Computed values

When Cl_O (site 1 of 2) in GaAl3O6 (R3) (1 of 24 replaced) is calculated with GGA-PBEsol, the substitution energy is 7.30 eV.

When neutral V_C (site 6 of 6) in TaSiC2 (P3m1) (pure-element reservoirs, 36-atom supercell) is calculated with PET-MAD-S 1.6 (machine-learned potential), the defect formation energy is 1.64 eV.

When the (100) surface of stishovite (SiO2) (P42/mnm) (6.4 Å film) is calculated with PET-OMat-S (machine-learned potential), the surface energy is 1.01 J/m². In experiments on SiO2 (amorphous), the mean surface energy is 0.27 J/m² (surface enthalpy).

We ran r²SCAN on the (101) surface of Zr2Rh (I4/mcm) (10.5 Å film) and found that its work function is 3.72 eV.